Computed values

Formula; Symmetry; Theory; Result
Y5AgGa4; P4/mmm; r2SCAN meta-GGA; "Bader volume averaged over Y sites 17.2 Å^3; Bader volume averaged over Ag sites 29.4 Å^3; Bader volume averaged over Ga sites 28.4 Å^3"
Y2Zn2Ga3; Cmcm; r2SCAN meta-GGA; "Bader volume averaged over Y sites 16.5 Å^3; Bader volume averaged over Zn sites 17.4 Å^3; Bader volume averaged over Ga sites 22.5 Å^3"
CoPd3; P63/mmc; r2SCAN meta-GGA; "Bader volume averaged over Co sites 11.0 Å^3; Bader volume averaged over Pd sites 15.3 Å^3"
lithium tin trichloride; R3c; r²SCAN+rVV10; "Bader volume averaged over Li sites 3.5 Å^3; Bader volume averaged over Sn sites 26.0 Å^3; Bader volume averaged over Cl sites 30.6 Å^3"
SrAgZn2F8; I-4; r2SCAN meta-GGA; "Bader volume averaged over Ag sites 14.6 Å^3; Bader volume averaged over Sr sites 15.7 Å^3; Bader volume averaged over Zn sites 9.7 Å^3; Bader volume averaged over F sites 13.8 Å^3"
CsKU2O7; P4/mmm; r2SCAN meta-GGA; "Bader volume averaged over Cs sites 38.2 Å^3; Bader volume averaged over K sites 17.3 Å^3; Bader volume averaged over U sites 14.5 Å^3; Bader volume averaged over O sites 16.3 Å^3"
Fe3Pt5; C2/c; r2SCAN meta-GGA; "Bader volume averaged over Fe sites 9.9 Å^3; Bader volume averaged over Pt sites 17.1 Å^3"
SnSiF6; Fm-3m; r2SCAN meta-GGA; "Bader volume averaged over Sn sites 20.7 Å^3; Bader volume averaged over Si sites 2.3 Å^3; Bader volume averaged over F sites 15.8 Å^3"
Cs2RbPa2O7; I4/mmm; r2SCAN meta-GGA; "Bader volume averaged over Cs sites 34.3 Å^3; Bader volume averaged over Rb sites 22.8 Å^3; Bader volume averaged over Pa sites 15.5 Å^3; Bader volume averaged over O sites 15.7 Å^3"
Ac3InGa5O14; P321; r2SCAN meta-GGA; "Bader volume averaged over In sites 11.3 Å^3; Bader volume averaged over Ga sites 8.6 Å^3; Bader volume averaged over Ac sites 21.9 Å^3; Bader volume averaged over O sites 14.6 Å^3"
Ba6Tl5; Immm; r2SCAN meta-GGA; "Bader volume averaged over Ba sites 34.5 Å^3; Bader volume averaged over Tl sites 51.5 Å^3"
Nb9Mn2Ge8; Pnma; r2SCAN meta-GGA; "Bader volume averaged over Nb sites 15.2 Å^3; Bader volume averaged over Mn sites 12.6 Å^3; Bader volume averaged over Ge sites 18.7 Å^3"
Y3Mg3C; Fd-3m; r2SCAN meta-GGA; "Bader volume averaged over Y sites 19.6 Å^3; Bader volume averaged over Mg sites 26.6 Å^3; Bader volume averaged over C sites 23.8 Å^3"
Sr2NiB10; Pbam; r2SCAN meta-GGA; "Bader volume averaged over Sr sites 15.7 Å^3; Bader volume averaged over Ni sites 11.6 Å^3; Bader volume averaged over B sites 9.3 Å^3"
SrMg2In3; P63/mmc; r2SCAN meta-GGA; "Bader volume averaged over Sr sites 20.7 Å^3; Bader volume averaged over Mg sites 10.9 Å^3; Bader volume averaged over In sites 39.4 Å^3"
Ca2CdAs2; Cmc21; r²SCAN+rVV10; "Bader volume averaged over Ca sites 14.7 Å^3; Bader volume averaged over Cd sites 21.9 Å^3; Bader volume averaged over As sites 37.0 Å^3"
Cu3Ga4Se8; P-4; r2SCAN meta-GGA; "Bader volume averaged over Cu sites 15.0 Å^3; Bader volume averaged over Ga sites 14.7 Å^3; Bader volume averaged over Se sites 29.4 Å^3"
Rb2HgF4; I4/mmm; r2SCAN meta-GGA; "Bader volume averaged over Rb sites 27.1 Å^3; Bader volume averaged over Hg sites 17.2 Å^3; Bader volume averaged over F sites 17.1 Å^3"
Sc3Ru2Ag; P4/mmm; r2SCAN meta-GGA; "Bader volume averaged over Sc sites 10.7 Å^3; Bader volume averaged over Ru sites 23.9 Å^3; Bader volume averaged over Ag sites 25.2 Å^3"
Zr2PtAl3; P63/mmc; r2SCAN meta-GGA; "Bader volume averaged over Zr sites 16.2 Å^3; Bader volume averaged over Pt sites 32.1 Å^3; Bader volume averaged over Al sites 12.9 Å^3"
Hg2CdMnO6; P-1; r²SCAN+U; "Bader volume averaged over Hg sites 21.6 Å^3; Bader volume averaged over Cd sites 14.4 Å^3; Bader volume averaged over Mn sites 7.4 Å^3; Bader volume averaged over O sites 14.5 Å^3"
AgGa6Al5; C2/m; r2SCAN meta-GGA; "Bader volume averaged over Ag sites 19.3 Å^3; Bader volume averaged over Ga sites 21.1 Å^3; Bader volume averaged over Al sites 12.5 Å^3"
potassium chlorite; Cmcm; r2SCAN meta-GGA; "Bader volume averaged over K sites 19.7 Å^3; Bader volume averaged over Cl sites 19.2 Å^3; Bader volume averaged over O sites 16.2 Å^3"
CaMgAgAu; F-43m; r2SCAN meta-GGA; "Bader volume averaged over Ca sites 12.9 Å^3; Bader volume averaged over Mg sites 7.6 Å^3; Bader volume averaged over Ag sites 29.0 Å^3; Bader volume averaged over Au sites 34.7 Å^3"